Computed values

Zr4FeRu3Co16 [P-43m] | r²SCAN | ΔE_f: -0.2 eV atom⁻¹
Hf₆TiC₅N₂ [#8], neutral vacancy on the hafnium sublattice (site 4 of 6), 42-atom cell | HSE | N(E) within ~0.4 eV of E_F: 0.184 states/eV per atom
wurtzite-stannite MgCu₂SiSe₄, oxygen at the selenium position (site 3 of 3), 1 in 16 | HSE (remark: doubtful: it includes the strain energy of another functional's geometry) | substitutional energy: -1.8 eV
(100) Pt₄Ni₃Ga surface [#139], 5.8 Å film | r²SCAN | N(E) within ~0.2 eV of E_F: 0.837 states/eV per atom | electron spin polarization in an energy window around E_F: -54.55 % | maximum local spin moment: 1.099 Bohr magnetons
(11-20) InAl₂BAs₄ surface [#160], 7.9 Å film | HSE12 | ionization potential (IP): 5.5 eV
Na2CaPbCl6 [R3] | HSE | computed largest energy gap near the Fermi level: 5.411 eV | computed HOMO-LUMO energy gap ΔE_HL: 5.411 eV
La₄PSb₂As [#65] | SevenNet-l3i5 (machine-learned potential) | ΔE_f: -1.4 eV atom⁻¹
Nb₂VO₆ [#136], neutral vacancy on the niobium sublattice, 36-atom cell | PBEsol+U (remark: not the ground state) | N(E) within ~0.4 eV of E_F: 0.249 states/eV per atom | electron spin polarization in an energy window around E_F: 94.11 % | net spin magnetisation per cell: 6.999 Bohr magnetons | maximum local spin moment: 1.990 Bohr magnetons
Heusler Co2MnGa [Fm-3m], Ni substituting for Co, 1 in 16 | r²SCAN | substitutional energy: -0.6 eV
CoCu2Al4 [Cm], (010) surface, 4.1 Å film | HISS (remark: doubtful: it includes the strain energy of another functional's geometry) | surface formation energy: 1.3 J/m2
MgSc5Zn4 [P4/mmm] | PET-OMat-S (machine-learned potential) | lowest zone-centre optic mode frequency (negative when imaginary): 64.34 cm^-1
(110) Ge₂Si₃ surface [#15], 9.4 Å film, hydrogen-capped | GGA-PBEsol | ionization potential (IP): 4.7 eV
TaMoS3Se [Cm], sheet, 2 layers | r2SCAN+D3(BJ) | mean nearest-neighbour (NN) spacing: 2.445 angstrom | vertical distance between the top and bottom atoms: 9.389 angstrom | mean interlayer d-spacing: 6.141 angstrom
(001) Mg₄Co surface [#15], 15.6 Å film | HSE (remark: doubtful: it includes the strain energy of another functional's geometry) | surface formation energy: 0.9 J/m2
Cs2ThI6 [P-3m1], (0001) surface, 20.5 Å film | HISS | ionization potential (IP): 6.9 eV
BaIrRhO₆ [#149], neutral native oxygen interstitial, 27-atom cell, from the pure elements | vdW-DF-C09 (remark: doubtful: it includes the strain energy of another functional's geometry) | energy of formation: 0.4 eV
(100) SrMgPd₂Ga surface [#119], 4.2 Å film | r2SCAN+SOC (remark: doubtful) | N(E) within ~0.2 eV of E_F: 0.447 states/eV per atom
HfNiAuAl [#164], scandium at the hafnium position, 1 in 8 | MS-PBEl | N(E) within ~0.4 eV of E_F: 0.427 states/eV per atom
Ca4Co4SiGeN2 [C2/m] | MACE-MPA-0 (machine-learned potential) | ΔE_f: -0.6 eV atom⁻¹
V3P [I-4], neutral C interstitial, 32-atom cell, from the pure elements | HSE (remark: doubtful: it includes the strain energy of another functional's geometry) | energy of formation: 0.9 eV
HPbOI [Pnma], Sb substituting for Pb, 12.5% Sb | SCAN | computed largest energy gap near the Fermi level: 1.565 eV | computed HOMO-LUMO energy gap ΔE_HL: 1.019 eV
(100) Pd₇Cu₅ surface [#12], 10.8 Å film | r²SCAN | surface formation energy: 1.8 J/m2
Sc₄RuCo [#97] | r2SCAN+rVV10 | ΔE_f: -0.3 eV atom⁻¹
La₂Cu₄AlSn₃ [#115], neutral aluminum-on-lanthanum antisite defect, 30-atom cell | mBEEF | N(E) within ~0.4 eV of E_F: 0.378 states/eV per atom